{"compound": "Ga4Al3N3As4", "space_group": "Imm2", "system": "+3% biaxial strain in the (010) plane, other dimensions held", "method": "r²SCAN", "E_strain [meV/atom]": 22.64, "mean biaxial stress (tension positive) [GPa]": 6.686}
{"compound": "Fe3Ir3Co8", "space_group": "Cmmm", "system": "+1.5% uniaxial strain along [010]", "method": "MACE-MPA-0 (machine-learned potential)", "E_strain [meV/atom]": 1.346, "uniaxial stress (tension positive) [GPa]": 2.438}
{"compound": "RuO2", "space_group": "C2/m", "system": "+1% biaxial strain in the (001) plane, other dimensions held", "method": "GFN1-xTB (tight binding)", "E_strain [meV/atom]": 2.495, "mean biaxial stress (tension positive) [GPa]": 3.260}
{"compound": "Fe2Mo", "space_group": "P63/mmc", "system": "+1.5% biaxial strain in the (11-20) plane, other dimensions held", "method": "MACE-MPA-0 (machine-learned potential)", "E_strain [meV/atom]": 8.180, "mean biaxial stress (tension positive) [GPa]": 6.638}
{"compound": "InAl5As5Sb", "space_group": "Cm", "system": "-0.8% uniaxial strain along [010]", "method": "r²SCAN", "E_strain [meV/atom]": 0.526, "uniaxial stress (tension positive) [GPa]": -0.848}
{"compound": "2H-YCuO2", "space_group": "P63/mmc", "system": "+2.4% biaxial strain in the (10-10) plane, other dimensions held", "method": "r²SCAN", "E_strain [meV/atom]": 16.58, "mean biaxial stress (tension positive) [GPa]": 7.136}
{"compound": "Sn7S6Se", "space_group": "R-3", "system": "+2.25% biaxial strain in the (11-20) plane, other dimensions held", "method": "PBEsol", "E_strain [meV/atom]": 9.993, "mean biaxial stress (tension positive) [GPa]": 2.869}
{"compound": "ZrPt6Ag", "space_group": "P4/mmm", "system": "+1.2% biaxial strain in the (001) plane", "method": "EAM (force field)", "E_strain [meV/atom]": 1.260, "mean biaxial stress (tension positive) [GPa]": 0.984}
{"compound": "La3NbO7", "space_group": "Cmcm", "system": "+1.2% shear strain between [001] and [100]", "method": "r²SCAN", "E_strain [meV/atom]": 0.613, "shear stress σ_s [GPa]": 1.091}
{"compound": "BiSbTe3", "system": "free-standing 2D crystal, +4% uniaxial strain along a shortest lattice vector, other dimensions held", "method": "PET-OMat-S (machine-learned potential)", "E_strain [meV/atom]": 7.932, "2D uniaxial stress σ (positive in tension) [N/m]": 1.835}
{"compound": "CuInSi2O6", "space_group": "R3", "system": "+1% biaxial strain in the (0001) plane, other dimensions held", "method": "PBEsol", "E_strain [meV/atom]": 2.839, "mean biaxial stress (tension positive) [GPa]": 5.075}
{"compound": "ScAl2Ga2N5", "space_group": "I-4m2", "system": "+0.5% biaxial strain in the (001) plane", "method": "PBEsol", "E_strain [meV/atom]": 0.383, "mean biaxial stress (tension positive) [GPa]": 1.136}
{"compound": "kesterite Cu2ZnSnSe4", "space_group": "I-4", "system": "+3% shear strain between [100] and [001]", "method": "SOGGA", "E_strain [meV/atom]": 2.181, "shear stress σ_s [GPa]": 1.050}
{"compound": "SnPt2S4Se2", "space_group": "P3m1", "system": "+0.75% biaxial strain in the (0001) plane", "method": "PET-MAD-S 1.6+D3(BJ) (machine-learned potential)", "E_strain [meV/atom]": 1.248, "mean biaxial stress (tension positive) [GPa]": 1.309}
{"compound": "Ni3Pt4Cu", "space_group": "P4/mmm", "system": "+2% uniaxial strain along [001]", "method": "PBEsol", "E_strain [meV/atom]": 2.505, "uniaxial stress (tension positive) [GPa]": 3.120}
{"compound": "Co4PdCu", "space_group": "P-6", "system": "+0.8% uniaxial strain along [11-20]", "method": "EAM (force field)", "E_strain [meV/atom]": 0.329, "uniaxial stress (tension positive) [GPa]": 1.113}
{"compound": "Ga4TeSeS2", "system": "sheet, -1.5% uniaxial strain along a shortest lattice vector", "method": "CHGNet 0.3.0 (machine-learned potential)", "E_strain [meV/atom]": 0.670, "2D uniaxial stress σ (positive in tension) [N/m]": -0.471}
{"compound": "Al5GaN5As", "space_group": "P1", "system": "-2.4% biaxial strain in the (001) plane", "method": "PET-MAD-S 1.6 (machine-learned potential)", "E_strain [meV/atom]": 14.29, "mean biaxial stress (tension positive) [GPa]": -7.918}
{"compound": "HgZn3STe3", "space_group": "R3m", "system": "+0.75% biaxial strain in the (0001) plane", "method": "PET-MAD-S 1.6 (machine-learned potential)", "E_strain [meV/atom]": 0.871, "mean biaxial stress (tension positive) [GPa]": 0.647}
{"compound": "β-cristobalite SiO2", "space_group": "I-42d", "system": "+4.5% shear strain between [100] and [001]", "method": "SG4", "E_strain [meV/atom]": 2.416, "shear stress σ_s [GPa]": 1.242}
{"compound": "Pb4Ga4GeS12", "space_group": "P-421c", "system": "+3.6% biaxial strain in the (001) plane, other dimensions held", "method": "PBEsol", "E_strain [meV/atom]": 12.99, "mean biaxial stress (tension positive) [GPa]": 2.229}
{"compound": "UCdO4", "space_group": "Cmmm", "system": "+2.4% uniaxial strain along [001]", "method": "PBEsol", "E_strain [meV/atom]": 6.196, "uniaxial stress (tension positive) [GPa]": 5.790}
{"compound": "NiPtAg4Cu10", "space_group": "Pm", "system": "+3% uniaxial strain along [001]", "method": "SevenNet-l3i5 (machine-learned potential)", "E_strain [meV/atom]": 5.396, "uniaxial stress (tension positive) [GPa]": 4.118}
{"compound": "Ta2NbMo3", "space_group": "I4/mmm", "system": "-2.25% biaxial strain in the (001) plane, other dimensions held", "method": "MACE-MPA-0 (machine-learned potential)", "E_strain [meV/atom]": 36.37, "mean biaxial stress (tension positive) [GPa]": -16.12}